Computed values

formula  space group  case  theory  result
BiRu2O6 (0001)  P-31m  top layer half a plane of Bi, then 3 O, from the bulk band edges  DFT-r2SCAN  EA 4.1 eV
CaBi2PdO6 (01-12)  R3  top layer 2 O, then Ca, from the bulk band edges  DFT-HSE06  ionization energy 4.6 eV
Mg0.25Hf0.75B2  P6/mmm  disordered solid solution  DFT-r2SCAN  E_form -0.8 eV/atom
β-BaZn2As2 (101)  I4/mmm  top layer half a plane of Ba, then Zn  DFT-r2SCAN  surface energy σ 0.6 J/m^2